Calculated properties

disilicon dinitride oxide (Cmc2$_1$, no. 36), Va$_\text{N}$–B$_\text{Si}$ complex, charge 0, C1 symmetry, local vibrational mode: the 2nd highest of 2, mostly of atoms other than the defect's B, in a phonon gap
functional: HSE06 at r2SCAN's lattice
remark: its lab check passed, but had no case like this; may lie within the host's longitudinal optical band
mode frequency (harmonic): 795 1/cm

otherwise clean Si(001)-(2×1) surface, band of the Si-Si stretch of SiH2 bonded to two Si (mixed with the motion of the slab's own bonds; the lower in wavenumber of 2 such; one mode per cell) at the reacting site before the step SiH2* → Si* + H2(g) (bridging the two atoms of one dimer (Si and Si)), slab model with a cell area of 2.4 nm²
functional: DFT-PBEsol
remark: less sure, as it couples to atoms that were held
harmonic normal-mode frequency: 412 1/cm

β-Si$_3$N$_4$(0001) (NH$_2$: 6.0 nm⁻², NH: 6.0 nm⁻²), band of the antisymmetric N-H stretch of weakly hydrogen-bonded NH2 bonded to Si (one mode per cell) at the reacting site after the step N-H* + HfCp(NMe2)3 → N-Hf(C5H5)(NMe2)2* + HNMe2, slab model with a cell area of 1.5 nm²
functional: rev-vdW-DF2
remark: such values missed their lab check in r2SCAN+rVV10; the product may have lower forms
harmonic normal-mode frequency: 3490 1/cm

indium gallium zinc oxide (P2/m, no. 10), N$_\text{i}$, Ga and Zn ordered in rows, charge +2, C1 symmetry, local vibrational mode: the 3rd highest of 3 found about its light atoms, mostly of atoms other than the defect's N
functional: HSE06 at r2SCAN's lattice
remark: its lab check passed, but had no case like this; further local modes may be missing
mode frequency (harmonic): 787 1/cm

amorphous SiO2 with 4.1 OH per nm², band of the Si-O stretch of OH bonded to Si (mixed with the motion of the slab's own bonds; symmetric Si-O stretch of OH bonded to Si; 4 modes per cell) at the reacting site before the step O-H* + HfCl4 → O-HfCl3* + HCl, 1.5 nm² cell
functional: DFT-PBEsol
remark: such values missed their lab check in r2SCAN+rVV10; one small patch, and a learned potential made the glass
mean harmonic wavenumber weighted by IR intensity: 942 1/cm

hydrogen-terminated germanium (100)-(2×1) with one hydrogen atom at each end of every dimer, band of the bend of GeH bonded to three Ge (10 modes per cell) at the reacting site before the step Ge-H* + Hf(NEtMe)4 → Ge-Hf(NEtMe)3* + HNEtMe, slab model with a cell area of 1.3 nm²
functional: r2SCAN+rVV10
mean harmonic wavenumber weighted by IR intensity: 555 1/cm
harmonic frequency ω of the deuterated analog (D for H): 396 1/cm

surface-hydroxylated α-Al$_2$O$_3$(0001) with bridge-bonded OH at an areal density of 15.3 nm⁻², band of the antisymmetric deformation of CH3 bonded to O (6 modes per cell) at the reacting site after the step O-H* + Hf(OMe)4 → O-Hf(OMe)3* + MeOH, slab model with a cell area of 1.4 nm²
functional: DFT-PBEsol
remark: such values missed their lab check in r2SCAN+rVV10; the product may have lower forms
mean harmonic wavenumber weighted by IR intensity: 1421 1/cm

beta-gallium sesquioxide, H$_\text{i}$–Si$_\text{Ga}$ complex, charge 0, at a 4-fold site of Ga, C1 symmetry, local vibrational mode: the 5th highest of 5, mainly a stretch of O-Si
functional: DFT-r2SCAN
remark: its lab check passed, but had no case like this; may lie within the host's longitudinal optical band
mode frequency (harmonic): 820 1/cm

hydroxylated ($\bar{1}$11)-oriented monoclinic HfO$_2$ surface with 2.3 × 10¹⁴ terminal and 2.3 × 10¹⁴ bridging OH per cm², band of the bend of OH bonded to two Hf (the 3rd highest in wavenumber of 5 such; one mode per cell) at the reacting site before the step O-H* + O-HfCl3* → (O)2HfCl2* + HCl (earlier: HfCl4 binds at O-H and loses Cl as HCl), slab model with a cell area of 1.3 nm²
functional: r2SCAN+rVV10
remark: such values missed their lab check in r2SCAN+rVV10
harmonic normal-mode frequency: 780 1/cm

gaseous HfOBr2⁺, doublet, cation of: dibromooxohafnium
functional: ωB97X-D3(BJ)
ω_1 (harmonic, 6 modes in ascending order): 62 1/cm
ω_2 (harmonic, 6 modes in ascending order): 82 1/cm
ω_3 (harmonic, 6 modes in ascending order): 118 1/cm
ω_4 (harmonic, 6 modes in ascending order): 298 1/cm
ω_5 (harmonic, 6 modes in ascending order): 326 1/cm
ω_6 (harmonic, 6 modes in ascending order): 684 1/cm

(0001)-oriented SiC (4H polytype) with one hydrogen atom bonded to each uppermost silicon atom, band of the Si-H stretch of SiH bonded to three C (12 modes per cell), slab model with a cell area of 1.0 nm²
functional: rev-vdW-DF2
mean harmonic wavenumber weighted by IR intensity: 2133 1/cm

AlN(10$\bar{1}$0) surface with each top-layer Al capped by one NH$_2$ and each top-layer N by one H, band of the rock of NH2 bonded to Al (the higher in wavenumber of 2 such; one mode per cell) at the reacting site after the step N-H* + Hf(NMe2)4 → N-Hf(NMe2)3* + HNMe2, slab model with a cell area of 0.9 nm²
functional: rev-vdW-DF2
remark: the product may have lower forms; less sure, as it couples to atoms that were held
harmonic normal-mode frequency: 762 1/cm